Simulation summary

Calculations on Ca3GaAs3 (Pnma, no. 62) with r2SCAN yield a compression modulus of 50 GPa.
With r2SCAN, we obtain for Ce3CdAlS7 (P6_3, no. 173) a compression modulus of 47 GPa.